Formula & Space group & Case & Method & Result & experimental value \\
\hline
AlNbO4 & Cmmm & +1.6% biaxial strain in the (010) plane & HSE06@PBE & calculated direct gap Eg,dir 3.420 eV & - \\
NbPt2 & Immm & lattice fixed to that of VPt2 & PBEsol & density of states within about 0.2 eV of the Fermi energy 0.464 states/eV per atom; average Fermi velocity 6.873 10⁵ m/s & - \\
Pt2S2SeTe & Cm & - & LDA & density of states within about 0.2 eV of the Fermi energy 0.236 states/eV per atom & - \\
HgCuC2O6 & R-3 & - & PBE & E_form -0.97 eV atom⁻¹ & - \\
Cd6S3Se2Te & P4/mmm & at 6 GPa & PBE & lattice parameter a 3.930 angstrom; c lattice constant 16.64 angstrom; crystallographic density Dx 6.824 g/cm3; avg. NN distance rNN 2.727 angstrom; shortest center-to-vertex distance in the S coordination polyhedron 2.732 angstrom; d_max from S to its first coordination shell 2.850 angstrom & - \\
bcc Fe & - & - & PBE & single-crystal elastic constant C12 151.8 GPa; single-crystal elastic constant C44 102.2 GPa; max. atomic spin moment ms 2.248 μ_B & C12 141 GPa (α, single crystal), C44 117 GPa (bcc), ordered moment 2.175 μB (α, for Fe, 300 K, spin moment) \\
Ta3NbV2N6 & P321 & +1.6% biaxial strain in the (0001) plane & PBE & average volume per atom 11.1 Å^3/atom & - \\
In2GaSe3 & - & isolated sheet, uniaxial strain εxx = -1%, x ∥ shortest lattice vector & HSE06@PBE & IP 6.28 eV & - \\